Crystal & Symmetry & Case & Method & Remark & Result \\
\hline
Co$_2$CuFeGe$_8$La$_4$ & Cm & -1.5% biaxial strain in the (001) plane & r2SCAN+SOC & - & D(E) averaged from about 0.4 eV below to about 0.4 eV above E$_F$ 0.497 states/eV per atom \\
Sc8In2AlGa & Imm2 & biaxial ε∥ = +3%, (100) plane & DFT-HSE06 & - & D(E) averaged from about 0.4 eV below to about 0.4 eV above E$_F$ 0.862 states/eV per atom \\
Mo$_3$TaTi$_2$ & I4/mmm & - & DFT-HSE06 & - & D(E) averaged from about 0.4 eV below to about 0.4 eV above E$_F$ 1.133 states/eV per atom \\
orthorhombic C1 Mn2 & Pnnm & UUDD spin arrangement & DFT-r2SCAN & - & D(E) averaged from about 0.4 eV below to about 0.4 eV above E$_F$ 0.508 states/eV per atom; highest spin moment of any atom 2.622 μ_B \\
Ga6IrTeSe & P-62m & - & DFT (LDA) & doubtful & D(E) averaged from about 0.4 eV below to about 0.4 eV above E$_F$ 0.324 states/eV per atom \\
Cu$_3$Ge$_2$O$_6$Zn & P4mm & on the lattice of Ge2Sn3ZnO6 & r2SCAN+rVV10 & - & D(E) averaged from about 0.4 eV below to about 0.4 eV above E$_F$ 0.234 states/eV per atom; spin polarization near the Fermi level -13.21 % \\
BiHf$_4$Pd$_4$Sb$_3$ & Fmm2 & - & DFT (LDA) & - & D(E) averaged from about 0.4 eV below to about 0.4 eV above E$_F$ 0.649 states/eV per atom \\
Ti2ZrMoSe8 & P2/m & - & DFT (LDA) & - & D(E) averaged from about 0.4 eV below to about 0.4 eV above E$_F$ 0.524 states/eV per atom; highest spin moment of any atom 0.000 μ_B; spin polarization near the Fermi level 0.62 % \\
CsOS$_2$V$_2$ & P4/mmm & - & DFT-r2SCAN & - & D(E) averaged from about 0.4 eV below to about 0.4 eV above E$_F$ 0.301 states/eV per atom; Voigt–Reuss–Hill shear modulus 41.87 GPa; Hill Young's modulus E$_H$ 101.8 GPa; highest spin moment of any atom 1.735 μ_B; Poisson's ratio from the Hill-averaged bulk and shear moduli 0.215; polycrystalline longitudinal sound velocity 5.132 km s⁻¹ \\
Co$_8$In$_3$Mn$_4$Zn & Pm$\bar{3}$m & +1% biaxial strain in the (110) plane & DFT-HSE06 & - & D(E) averaged from about 0.4 eV below to about 0.4 eV above E$_F$ 0.434 states/eV per atom; spin polarization near the Fermi level -50.56 %; highest spin moment of any atom 3.948 μ_B \\
ZrB$_{12}$ (zirconium dodecaboride) & Fm$\bar{3}$m & +2.4% biaxial strain in the (111) plane & DFT-r2SCAN & - & D(E) averaged from about 0.4 eV below to about 0.4 eV above E$_F$ 0.100 states/eV per atom; elastic strain energy 17.20 meV/atom; direction-averaged in-plane stress σ$_{ip}$ (positive for tension) 14.12 GPa \\
4Hb-tantalum disulphide & P6$_3$/mmc & -3% uniaxial strain along [1-100] & r2SCAN+D3(BJ) & - & D(E) averaged from about 0.4 eV below to about 0.4 eV above E$_F$ 0.490 states/eV per atom; elastic strain energy 10.46 meV/atom; longitudinal stress in uniaxial tension (+) or compression (−) -5.804 GPa \\
Sn2WMoTe8 & P3m1 & - & TASK & - & D(E) averaged from about 0.4 eV below to about 0.4 eV above E$_F$ 0.344 states/eV per atom \\
NbVPt2 & P4/mmm & - & DFT-PBEsol & doubtful & D(E) averaged from about 0.4 eV below to about 0.4 eV above E$_F$ 0.759 states/eV per atom \\
Ni3Ti-type Pt$_3$Ti & - & +3.38% shear strain between [0001] and [11-20] & DFT-PBEsol & - & D(E) averaged from about 0.4 eV below to about 0.4 eV above E$_F$ 0.559 states/eV per atom; elastic strain energy 5.255 meV/atom; σ$_{shear}$ 3.339 GPa \\
Ta12IrRh3 & Fm-3 & - & OFR2 & - & D(E) averaged from about 0.4 eV below to about 0.4 eV above E$_F$ 0.618 states/eV per atom \\